rubidium nickel manganese sulfide RbNiMnS3 [P2_1/m, no. 11] | r²SCAN | net magnetic moment 0.00 μB/atom
intermetallic Hf4Co3Ir [R-3m, no. 166] | r²SCAN | net magnetic moment 0.47 μB/atom
radium europium palladium oxide RaEu2PdO5 [P4/mbm, no. 127] | r²SCAN | net magnetic moment 1.33 μB/atom
intermetallic Sc6InBi [P4/mmm, no. 123] | r²SCAN | net magnetic moment 0.68 μB/atom
Rb2PuI2Br4 [C2/m] | r2SCAN+U | net magnetic moment 0.00 μB/atom
V6IrAu [Pm-3] | r²SCAN | net magnetic moment 0.00 μB/atom
intermetallic ZrTiPd [Amm2, no. 38] | r²SCAN | net magnetic moment 0.09 μB/atom
potassium mercury neptunium oxide K2HgNp3O12 [C2/m, no. 12] | r²SCAN | net magnetic moment 0.06 μB/atom
strontium indium nitride Sr9In4N [I4/m, no. 87] | r²SCAN | net magnetic moment 0.00 μB/atom
CoB2S4O16 [P2_1/c, no. 14] | r2SCAN+U | net magnetic moment 0.00 μB/atom
intermetallic EuCu5In [R-3m, no. 166] | r²SCAN | net magnetic moment 0.00 μB/atom
intermetallic V2Rh9Al [P4/mmm, no. 123] | r²SCAN | net magnetic moment 0.00 μB/atom
Sc2Ti [C2/m] | r²SCAN | net magnetic moment 0.00 μB/atom
CaAgMnCl6 [P-31c] | r2SCAN+U | net magnetic moment 0.44 μB/atom
TaMnNi6 [P4/mmm] | r²SCAN | net magnetic moment 0.61 μB/atom
NiBr2F8 [P-1] | r2SCAN+rVV10 | net magnetic moment 0.00 μB/atom